Simulation summary

Formula & Symmetry & Theory & Remark & Result \\
\hline
LiAlS2 & P63/mmc & mBEEF & - & hole effective mass (harmonic mean over directions) 0.812 m_0 \\
orthorhombic AgBSSe & I212121 & SG4 & doubtful & hole effective mass (harmonic mean over directions) 0.940 m_0 \\
orthorhombic KAuSe & Pnma & DFT-PBEsol & - & hole effective mass (harmonic mean over directions) 1.851 m_0; Hill shear modulus 4.60 GPa; Young's modulus E in the Hill approximation 11.73 GPa; highest Γ-point phonon frequency of the simulation cell 241.4 cm^-1; Poisson's ratio (Voigt–Reuss–Hill average) 0.274; vL (polycrystal) 1.657 km s⁻¹ \\
tetragonal Al3BN2P2 & P-4m2 & TPSS & doubtful & hole effective mass (harmonic mean over directions) 0.448 m_0 \\
rhombohedral KN3 & R-3m & DFT-PBEsol & - & hole effective mass (harmonic mean over directions) 2.177 m_0; Hill shear modulus 4.40 GPa; Young's modulus E in the Hill approximation 12.24 GPa; Poisson's ratio (Voigt–Reuss–Hill average) 0.390; vL (polycrystal) 3.806 km s⁻¹ \\
orthorhombic MgHg2Se3 & Cmc21 & MVS & - & hole effective mass (harmonic mean over directions) 0.412 m_0 \\
Y2In2Se5S & Cm & r2SCAN+D3(BJ)-ATM & - & hole effective mass (harmonic mean over directions) 0.517 m_0; ΔH_mix relative to YInSe3 (P3m1) and YInS3 (P3m1) 24.03 meV per atom \\
monoclinic Be3Cd2STe4 & Cm & DFT (r2SCAN) & - & hole effective mass (harmonic mean over directions) 0.391 m_0; highest Γ-point phonon frequency of the simulation cell 513.9 cm^-1; ΔH_mix relative to Be5STe4 (Imm2) and Cd5STe4 (Imm2) 59.94 meV per atom \\
rhombohedral ZnHfN2 & R-3m & GLLB-SC & - & hole effective mass (harmonic mean over directions) 0.640 m_0 \\
monoclinic Mg2Cd2HgSeTe4 & Cm & DFT-PBEsol & - & hole effective mass (harmonic mean over directions) 0.199 m_0; highest Γ-point phonon frequency of the simulation cell 277.1 cm^-1; ΔH_mix relative to Cd4HgSeTe4 (Imm2) and Mg4HgSeTe4 (Imm2) 2.162 meV per atom \\
tetragonal In3Ga2Al2As7 & I-4m2 & DFT (r2SCAN) & - & hole effective mass (harmonic mean over directions) 0.139 m_0 \\
monoclinic CaCdZnTe2Se & C2 & AK13 & - & hole effective mass (harmonic mean over directions) 1.191 m_0 \\